Computed values

* ZrIr2 on CdS(000-1): r2SCAN with HSE06 band edges (remark: this method failed its lab check) n-type SBH -0.07 eV, p-type SBH 2.23 eV
* LaRu₂/AlGaN₂(101̄0) contact: DFT (r2SCAN) interfacial energy γ 0.58 J/m^2
* Zn(0001)–LaGaO₃(120) interface: r2SCAN+rVV10 interfacial separation 1.98 Å
* I4/mmm TiAl3(001) on P-421m AgYTe2(100): r2SCAN+rVV10 with HSE06 band edges (remark: this method failed a lab check: a barrier's change between two metals on one substrate) n-type SBH 0.97 eV, p-type SBH 0.47 eV